| Compound | Space group | Case | Theory | Median free path (heat carriers) [nm] | Median speed (heat carriers) [km/s] | Median lifetime (heat carriers) [ps] |
|---|---|---|---|---|---|---|
| CrAsTe | Pca2₁ | calculated at 600 K | r2SCAN | 63 | 2.4 | 23 |
| mercurous tungstate (Hg₂WO₄) | C2/c | calculated at 600 K | r2SCAN+rVV10 | 8.2 | 1.8 | 5.4 |
| iron carbonate (FeCO₃) | C2/c | calculated at 600 K | r2SCAN+U | 5.2 | 3.1 | 1.5 |
| FeGd₃O₆ | Cmc2₁ | calculated at 600 K | r2SCAN+U | 27 | 2.7 | 8.1 |
| nickel hexafluorosilicate (NiSiF₆) | R-3 | calculated at 600 K | r2SCAN+U | 16 | 3.6 | 3.9 |
| CrON | C2/m | calculated at 600 K | r2SCAN | 19 | 5.1 | 3.5 |
| Ba2MnHfO6 | Fm-3m | at 300 K | r2SCAN+U | 71 | 3.1 | 18 |
| CrSO₄F | C2/c | calculated at 600 K | r2SCAN+U | 7.6 | 3.5 | 2.0 |
| MnZr₄P₆O₂₄ | R-3 | calculated at 300 K | r2SCAN+U | 18 | 3.1 | 3.3 |
| MoLuO₄Cl | P-1 | calculated at 600 K | r2SCAN | 9.2 | 2.4 | 3.4 |
| CrGaInF₆ | C2 | calculated at 300 K | r2SCAN+U | 2.0 | 1.5 | 1.7 |
| WRh3 | P63/mmc | at 300 K | r2SCAN | 22 | 2.3 | 12 |
| NiV(BO3)2 | P-1 | at 300 K | r2SCAN+U | 28 | 4.3 | 5.9 |
| barium oxychloride (Ba₄OCl₆) | P6₃mc | calculated at 300 K | r2SCAN+rVV10 | 20 | 1.6 | 10 |
| Sm₂C₃N₆ | C2/m | calculated at 300 K | r2SCAN | 39 | 2.8 | 12 |
| AlLaBaO₄ | P2₁2₁2₁ | calculated at 600 K | r2SCAN | 11 | 2.5 | 3.3 |